{"compound": "ordered Zr0.25Ti0.75O2", "space_group": "P1, #1", "system": "(001)-plane biaxial strain: +0.5%", "method": "GFN1-xTB (tight binding)", "remark": "doubtful: it relaxed to a cell whose proportions differ from the given one's by over 8%", "hole eff. mass (directional harmonic avg.) [m₀]": 1.589, "total energy per atom referenced to zero strain [meV/atom]": -1.550, "mean in-plane stress σ∥ (positive = tensile) [GPa]": -2.118}
{"compound": "La2ScAlO6", "space_group": "R-3", "system": "-0.8% biaxial strain in the (0001) plane", "method": "BLYP", "remark": "doubtful", "hole eff. mass (directional harmonic avg.) [m₀]": 1.696}
{"compound": "HfZr3O8", "space_group": "P-4m2", "system": "+1.6% biaxial strain in the (001) plane, other dimensions held", "method": "rev-vdW-DF2", "remark": "doubtful", "hole eff. mass (directional harmonic avg.) [m₀]": 1.496}
{"compound": "BaCaHfZrO6", "space_group": "Pmmm", "system": "on the lattice of BaPbHfZrO6", "method": "DFT (PBE)", "remark": "doubtful", "hole eff. mass (directional harmonic avg.) [m₀]": 1.278}
{"compound": "moissanite-6H (CSi)", "system": "applied [11-20]–[0001] shear of +3.6%", "lab value": "CSi (6H, P63mc): hole mass = 1 m_e (p-type, Hall measurements)", "method": "DFT (PBE)", "hole eff. mass (directional harmonic avg.) [m₀]": 0.603, "total energy per atom referenced to zero strain [meV/atom]": 6.807, "stress in shear [GPa]": 5.758}
{"compound": "GaInO3", "space_group": "Cm, #8", "method": "DFT (PBE)", "remark": "doubtful", "hole eff. mass (directional harmonic avg.) [m₀]": 2.598}
{"compound": "SiO2", "space_group": "Cc", "system": "+3% uniaxial strain along [010]", "method": "RPBE", "remark": "doubtful", "hole eff. mass (directional harmonic avg.) [m₀]": 2.100}
{"compound": "zinc-blende AsGa", "system": "under 3 GPa", "lab value": "AsGa (F-43m) at ambient pressure: hole mass = 0.51 m_e (density-of-states)", "method": "DFT (PBEsol)", "hole eff. mass (directional harmonic avg.) [m₀]": 0.092}